Calculated properties

Al2Sn4O11 (space group P-1) | SCAN+rVV10 | mean electron effective mass 0.28 electron masses
Al3GaS4Te2 (space group Cm) | DFT-LDA | volume 24.1 Å³ per atom
C2O2RbS4Sc (space group P-1) | DFT (PBEsol) | hole mass (harmonic mean over directions) 0.995 m_e | shear modulus (Hill average) 11.84 GPa | Young's modulus (Hill average) 29.94 GPa | Poisson's ratio (Hill average) 0.264 | longitudinal speed of sound in a polycrystal 3.746 km/s | transverse speed of sound in a polycrystal 2.120 km/s
Mg2Cd3Se3Te2 (space group R3m), -2.4% uniaxial strain along [0001] | HSE06 hybrid DFT | calculated band gap 1.32 eV
Al2At2SeTe (space group P-1) | PET-MAD-S 1.6+D3(BJ) (machine-learned potential) | shear modulus (Hill average) 8.72 GPa | Young's modulus (Hill average) 22.12 GPa | highest zone-centre vibration of the computed cell 401.6 cm⁻¹ | Poisson's ratio (Hill average) 0.268
Al2CdI8Zn (space group P1) | HSE06+D3(BJ) | volume 36.1 Å³ per atom
O4RuTa (space group I41md) | DFT (PBEsol) | net magnetic moment 0.11 μB per atom
KLi2S4Sb (space group I-42m) | r2SCAN meta-GGA | mean electronic relative permittivity 4.118 | long-wavelength refractive index (mean over directions) 2.029 | birefringence (extraordinary less ordinary index) -0.003